Calculated properties

With derived from AMSET without the carriers' screening of phonons (r²SCAN's bands fitted to HSE06's, with spin-orbit coupling), and from the phonons' Boltzmann equation (r²SCAN+rVV10), we obtain for PdAu2Si2Se6 [Pbam] (temperature: 300) a p-type zT_max at 900 K with κ_lat extrapolated from 300 K of 0.64.